DFT results

compound; space group; case; method; remark; result
MoZrS4; P-6m2; Se substituting for S (next to 3 Mo), 1 in 16; PBE+D3(BJ); -; "lattice parameter a 3.345 Å; unit-cell parameter c 12.07 Å; average bond length at the dopant site (3 nearest neighbors) 2.566 Å; change in cell volume per atom 0.847 %"
ordered Ge1.5SnSi0.5N4; Pm; -; MACE-MPA-0 (machine-learned potential); -; volume per atom 13.7 Å³ per atom
GeSe; -; freestanding sheet; hybrid DFT (HSE06); -; "calculated largest Eg near the Fermi energy 1.250 eV; calculated electronic gap between occupied and empty levels 1.250 eV"
Al6C3N2; R-3m; neutral Al vacancy (next to 1 C and 3 N), 33-atom cell, from the pure elements; PBE+D3(BJ); doubtful: it includes the strain energy of another functional's geometry; ΔEf 5.73 eV